Simulation summary

## molybdenum [#229], randomly distributed substitutional W on Mo sites, N$_{defects}$/N$_{sites}$ = 25.0/100, static ions, directional average
r2SCAN + Kubo-Greenwood on PBEsol geometries results
remark: the extrapolation to zero broadening is over 20% unsure; spin-orbit coupling, which is left out, would probably raise it
electrical resistivity in the T → 0 limit: 1.1 uOhm cm
concentration-normalised residual resistivity of the defects: 0.044 μΩ cm per % of sites

## dinickel silicide [#62], randomly distributed substitutional Cl on Si sites, 6.2 defects per 100 lattice sites, i.e. 19% of the Si sublattice, static lattice, directionally averaged
PBEsol + Kubo-Greenwood results
remark: many defects may have changed form on relaxing
electrical resistivity in the T → 0 limit: 132 uOhm cm
concentration-normalised residual resistivity of the defects: 21 μΩ cm per % of sites

## aluminium [#225], randomly distributed substitutional Zn on Al sites, N$_{defects}$/N$_{sites}$ = 5.8/100, static ions, directional average
LDA + Kubo-Greenwood on PBEsol geometries results
remark: the extrapolation to zero broadening is over 20% unsure
electrical resistivity in the T → 0 limit: 1.1 uOhm cm
concentration-normalised residual resistivity of the defects: 0.19 μΩ cm per % of sites

## scandium trialuminide [#221], randomly distributed substitutional Ti on Sc sites, 5.8 defects per 100 lattice sites, i.e. 23% of the Sc sublattice, static lattice, directionally averaged
r2SCAN + Kubo-Greenwood on PBEsol geometries results
remark: the extrapolation to zero broadening is over 20% unsure
electrical resistivity in the T → 0 limit: 9.8 uOhm cm
concentration-normalised residual resistivity of the defects: 1.7 μΩ cm per % of sites

## NiAl [Pm-3m], randomly placed Nb atoms on Al sites, 11.8 per 100 lattice sites, or 24% of the Al sites, begun with parallel moments, atoms at rest, averaged over directions, two spin channels in parallel
PBEsol + Kubo-Greenwood results
remark: spin mixing could raise it
electrical resistivity in the T → 0 limit: 114 uOhm cm
concentration-normalised residual resistivity of the defects: 9.7 μΩ cm per % of sites

## Ir [Fm-3m], randomly placed Sb atoms on Ir sites, 2.9 per 100 lattice sites, atoms at rest, averaged over directions
PBEsol + Kubo-Greenwood results
electrical resistivity in the T → 0 limit: 13.3 uOhm cm
concentration-normalised residual resistivity of the defects: 4.6 μΩ cm per % of sites

## amorphous Ru30Ta45C25, melt-quenched, atoms at rest
r2SCAN + Kubo-Greenwood on PBEsol geometries results
remark: this method missed its lab check on glasses; a learned potential made the glass
residual (temperature-independent) part of the resistivity: 188 uOhm cm

## Ru [P63/mmc], randomly placed Ga atoms on Ru sites, 3.1 per 100 lattice sites, atoms at rest, averaged over directions
r2SCAN + Kubo-Greenwood on PBEsol geometries results
electrical resistivity in the T → 0 limit: 20.4 uOhm cm
concentration-normalised residual resistivity of the defects: 6.5 μΩ cm per % of sites

## amorphous phase of Ru$_{36}$Al$_{54}$C$_{10}$, melt-quenched, frozen ions
LDA + Kubo-Greenwood on PBEsol geometries results
remark: the same calculation in r2SCAN missed its lab check on glasses; the true value may be far higher, owing to localization; some light atoms bonded to each other; not fully relaxed; a learned potential made the glass
residual (temperature-independent) part of the resistivity: 373 uOhm cm

## amorphous Ru24W36N40, melt-quenched, atoms at rest
r2SCAN + Kubo-Greenwood on PBEsol geometries results
remark: this method missed its lab check on glasses; a learned potential made the glass
residual (temperature-independent) part of the resistivity: 238 uOhm cm

## elemental tantalum [#229], randomly distributed substitutional Zn on Ta sites, N$_{defects}$/N$_{sites}$ = 12.0/100, static ions, directional average
PBEsol + Kubo-Greenwood results
electrical resistivity in the T → 0 limit: 57.1 uOhm cm
concentration-normalised residual resistivity of the defects: 4.8 μΩ cm per % of sites

## RuAl [Pm-3m], randomly placed Re atoms on Al sites, 11.8 per 100 lattice sites, or 24% of the Al sites, atoms at rest, averaged over directions
r2SCAN + Kubo-Greenwood on PBEsol geometries results
electrical resistivity in the T → 0 limit: 203 uOhm cm
concentration-normalised residual resistivity of the defects: 17 μΩ cm per % of sites

## amorphous phase of Ru$_{72}$Mo$_{18}$N$_{10}$, melt-quenched, frozen ions
LDA + Kubo-Greenwood on PBEsol geometries results
remark: the same calculation in r2SCAN missed its lab check on glasses; a learned potential made the glass
residual (temperature-independent) part of the resistivity: 109 uOhm cm

## tantalum(IV) carbide [#225], randomly distributed substitutional F on C sites, 12.0 defects per 100 lattice sites, i.e. 24% of the C sublattice, static lattice, directionally averaged
r2SCAN + Kubo-Greenwood on PBEsol geometries results
remark: the lattice partly rebuilt itself on relaxing
electrical resistivity in the T → 0 limit: 150 uOhm cm
concentration-normalised residual resistivity of the defects: 12 μΩ cm per % of sites

## RhAl [Pm-3m], randomly placed Si atoms on Al sites, 11.8 per 100 lattice sites, or 24% of the Al sites, atoms at rest, averaged over directions
LDA + Kubo-Greenwood on PBEsol geometries results
remark: over 15% unsure, as the sampled cells differ; the extrapolation to zero broadening is over 20% unsure; a cell changed shape, which a film might not allow
electrical resistivity in the T → 0 limit: 12.3 uOhm cm
concentration-normalised residual resistivity of the defects: 1.0 μΩ cm per % of sites

## TiN [Fm-3m], randomly placed F atoms on N sites, 12.0 per 100 lattice sites, or 24% of the N sites, atoms at rest, averaged over directions
r2SCAN + Kubo-Greenwood on PBEsol geometries results
electrical resistivity in the T → 0 limit: 111 uOhm cm
concentration-normalised residual resistivity of the defects: 9.2 μΩ cm per % of sites

## amorphous phase of Ru$_{72}$Al$_{18}$O$_{10}$, melt-quenched, frozen ions
PBEsol + Kubo-Greenwood results
remark: the same calculation in r2SCAN missed its lab check on glasses; its elements have begun to separate, so it may depend on the cell's size; a learned potential made the glass
residual (temperature-independent) part of the resistivity: 134 uOhm cm

## titanium disilicide [#70], randomly distributed substitutional Re on Ti sites, 2.9 defects per 100 lattice sites, i.e. 9% of the Ti sublattice, static lattice, directionally averaged
PBEsol + Kubo-Greenwood results
remark: the extrapolation to zero broadening is over 20% unsure
electrical resistivity in the T → 0 limit: 42.0 uOhm cm
concentration-normalised residual resistivity of the defects: 15 μΩ cm per % of sites

## copper dialuminide [#140], randomly distributed substitutional Ir on Cu sites, 11.9 defects per 100 lattice sites, i.e. 36% of the Cu sublattice, static lattice, directionally averaged
r2SCAN + Kubo-Greenwood on PBEsol geometries results
electrical resistivity in the T → 0 limit: 32.5 uOhm cm
concentration-normalised residual resistivity of the defects: 2.7 μΩ cm per % of sites

## Al$_{3}$Ru$_{2}$ [#139], randomly distributed substitutional Ru on Al sites, defects on 3.0 out of 100 sites in the crystal or 5% of aluminum positions, ferromagnetic start, no atomic motion, orientational average, majority and minority spins conducting in parallel
r2SCAN + Kubo-Greenwood on PBEsol geometries results
remark: over 15% unsure, as the sampled cells differ; spin mixing could raise it; some moments ended antiparallel, which may not be the lowest order; this functional tends to overestimate metals' moments; relaxed without spin
electrical resistivity in the T → 0 limit: 114 uOhm cm
concentration-normalised residual resistivity of the defects: 38 μΩ cm per % of sites

## moly disilicide [#139], randomly distributed substitutional Mo on Si sites, defects on 3.2 out of 100 sites in the crystal or 5% of silicon positions, ferromagnetic start, no atomic motion, orientational average, majority and minority spins conducting in parallel
LDA + Kubo-Greenwood on PBEsol geometries results
remark: spin mixing could raise it; the true value may be far higher, owing to localization; the host has few or slow carriers, so it may be off severalfold; relaxed without spin
electrical resistivity in the T → 0 limit: 379 uOhm cm
concentration-normalised residual resistivity of the defects: 120 μΩ cm per % of sites

## metallic rhodium [#225], randomly distributed substitutional In on Rh sites, N$_{defects}$/N$_{sites}$ = 12.0/100, static ions, directional average
PBEsol + Kubo-Greenwood results
electrical resistivity in the T → 0 limit: 42.1 uOhm cm
concentration-normalised residual resistivity of the defects: 3.5 μΩ cm per % of sites

## nickel monosilicide [#62], randomly distributed substitutional Co on Ni sites, 12.0 defects per 100 lattice sites, i.e. 24% of the Ni sublattice, static lattice, directionally averaged
LDA + Kubo-Greenwood on PBEsol geometries results
remark: over 15% unsure, as the sampled cells differ
electrical resistivity in the T → 0 limit: 26.1 uOhm cm
concentration-normalised residual resistivity of the defects: 2.2 μΩ cm per % of sites

## copper [#225], randomly distributed substitutional Ag on Cu sites, N$_{defects}$/N$_{sites}$ = 5.8/100, static ions, directional average
LDA + Kubo-Greenwood on PBEsol geometries results
electrical resistivity in the T → 0 limit: 0.50 uOhm cm
concentration-normalised residual resistivity of the defects: 0.087 μΩ cm per % of sites